r2SCAN-L predicts that V3Al in P4/mmm (-2.4% biaxial strain in the (100) plane) has a V/N of 13.5 Å³ per atom.
DFT-PBEsol predicts that orthorhombic Sn in Cmce has a computed E_g of 0.00 eV. Experiment gives Sn (α) a band gap of 0.0 eV (0 K, direct).